DFT results

At the HSE06 on r²SCAN geometries (VASP) level, Al_Si at the (4,1) SF on (0001) in carborundum (P6$_{3}$mc, no. 186) (4H polytype, Zhdanov notation read towards the Si face, charge state -1) (remark: not checked against measurements; uncertain by about 0.005 eV from the potential step across the fault) shows a segregation energy (on the site nearest the fault plane, negative if bound, from the bulk's hexagonal site, from the side of the polar fault on which the guest's energy is lower) of 0.012 eV and a segregation energy (on the lowest site near the fault, negative if bound, from the bulk's hexagonal site, from the side of the polar fault on which the guest's energy is lower) of -0.069 eV.

At the PBEsol on r²SCAN geometries level, I on O's site at the I1 stacking fault on (0001) in ZnO (P63mc) (charge +1) (remark: not checked against measurements) shows a dopant segregation energy at the site closest to the fault plane, taken from the side of the polar fault with the lower dopant energy, negative values meaning segregation is favored of 0.005 eV and a dopant segregation energy at the most favorable site near the fault, taken from the side of the polar fault with the lower dopant energy, negative values meaning segregation is favored of -0.046 eV.

At the HSE06 on r²SCAN geometries (VASP) level, germanium replacing silicon at the intrinsic stacking fault on the (111) plane in elemental silicon (Fd-3m, no. 227) (q = 0) (remark: not checked against measurements) shows an E$_{seg}$ at the site nearest the fault plane, negative for binding of -0.010 eV and a ΔE$_{seg}$ (most favorable site near the fault, negative = segregation favored) of -0.012 eV.

According to PBEsol on r²SCAN geometries, Ta replacing Ru at the coherent twin interface with (10-11) twin plane in elemental ruthenium (P6$_{3}$/mmc, no. 194) (remark: not checked against measurements; the reference site may not be converged) has a segregation energy at the smaller site in the fault plane (negative = bound) of 0.210 eV and a ΔE$_{seg}$ (most favorable site near the fault, negative = segregation favored) of -0.389 eV.

According to RPBE on rescaled rev-vdW-DF2 geometries, one F atom filling a single Ni vacancy 1.4 Å beneath the Al-terminated (100) facet of NiAl (structural relaxation displaces fluorine from the site) (remark: the same calculation in rev-vdW-DF2 missed its lab check on pure metals; metastable, as the impurity lies over 1 eV lower away from the site) has a segregation energy ΔE$_{seg}$ referenced to a like site 4.3 Å beneath the surface (negative values favour this site) of -0.11 eV.

According to RPBE on rescaled rev-vdW-DF2 geometries, C in place of one N atom 0.8 Å below the N-terminated ε-TaN(10-11) surface (remark: the same calculation in rev-vdW-DF2 missed its lab check on pure metals; reference state: run without spin, though it may be magnetic) has a segregation energy ΔE$_{seg}$ referenced to a like site 4.8 Å beneath the surface (negative values favour this site) of 0.35 eV.

According to HSE06 on r²SCAN geometries, Fe substituting for Al at the I2 intrinsic stacking fault on (0001) in aluminium nitride (P6$_{3}$mc, no. 186) (q = 0) (remark: not checked against measurements) has an E$_{seg}$ at the site nearest the fault plane, negative for binding of -0.082 eV.

According to HSE06 on r²SCAN geometries, carbon replacing aluminum at the intrinsic stacking fault on the (111) plane in aluminium arsenide (F-43m, no. 216) (q = +1) (remark: not checked against measurements) has a dopant segregation energy at the site closest to the fault plane, taken from the side of the polar fault with the lower dopant energy, negative values meaning segregation is favored of 0.029 eV and a dopant segregation energy at the most favorable site near the fault, taken from the side of the polar fault with the lower dopant energy, negative values meaning segregation is favored of -0.022 eV.

At the PBEsol on rescaled r²SCAN geometries (VASP) level, Tl replacing Ge at the coherent twin interface with (111) twin plane in germanium (Fd-3m, no. 227) (q = -1) (remark: not checked against measurements) shows an E$_{seg}$ at the site nearest the fault plane, negative for binding of -0.024 eV.

According to RPBE on r²SCAN geometries, substitutional Fe on the W site at the maximum of the generalized stacking fault energy (GSFE) curve for 1/2[1-11] slip on the (110) plane in wolfram (Im-3m, no. 229) (remark: not checked against measurements) has an E$_{seg}$ at the site nearest the fault plane, negative for binding of -0.446 eV.

At the rev-vdW-DF2 level, Ge substituting for one Si atom in the top layer of the Co/Si-terminated CoSi(100) surface (remark: this method missed its lab check on pure metals) shows a segregation energy ΔE$_{seg}$ referenced to a like site 4.4 Å beneath the surface (negative values favour this site) of -0.77 eV.

According to r2SCAN, substitutional Rh on the Al site at the maximum of the generalized stacking fault energy (GSFE) curve for 1/6[11-2] slip on the (111) plane in aluminium (Fm-3m, no. 225) (remark: not checked against measurements) has an E$_{seg}$ at the site nearest the fault plane, negative for binding of 0.039 eV, a ΔE$_{seg}$ (most favorable site near the fault, negative = segregation favored) of -0.051 eV and a change in fault energy per 1% of sites, estimated for a dilute random solid solution of 3.0 mJ/m².

At the HSE06 on r²SCAN geometries (VASP) level, Se substituting for Sb at the (110) antiphase boundary in gallium(III) antimonide (F-43m, no. 216) (q = +1) (remark: not checked against measurements) shows an E$_{seg}$ at the site nearest the fault plane, negative for binding of 0.326 eV and a ΔE$_{seg}$ (most favorable site near the fault, negative = segregation favored) of -0.036 eV.

At the r2SCAN level, Hf on Mo's site at the top of the slip by 1/2[11-1] on (112) in Mo (Im-3m) (remark: not checked against measurements) shows an E$_{seg}$ at the site nearest the fault plane, negative for binding of -0.203 eV.

According to HSE06 on r²SCAN geometries, oxygen replacing tellurium at the intrinsic stacking fault on the (111) plane in cadmium(II) telluride (F-43m, no. 216) (q = 0) (remark: not checked against measurements) has an E$_{seg}$ at the site nearest the fault plane, negative for binding of -0.008 eV and a ΔE$_{seg}$ (most favorable site near the fault, negative = segregation favored) of -0.013 eV.

According to r2SCAN, Ga substituting for Ti at the cation-centred (111) coherent twin boundary in titanium(III) nitride (Fm-3m, no. 225) (remark: not checked against measurements) has an E$_{seg}$ at the site nearest the fault plane, negative for binding of 0.839 eV, a ΔE$_{seg}$ (most favorable site near the fault, negative = segregation favored) of -0.111 eV and a change in fault energy per 1% of sites, estimated for a dilute random solid solution of 13.2 mJ/m².